DFT results

At1 Co1 O6 Pb1 (P312) | PBEsol | lowest optical phonon at the zone centre (negative if imaginary) 74.64 cm⁻¹
intermetallic NiAuCu₂Zn₄ (R-3m), neutral Au vacancy defect, 32-atom simulation cell, with respect to the elemental phases | HSE06 (remark: doubtful: it includes the strain energy of another functional's geometry) | formation energy 0.6 eV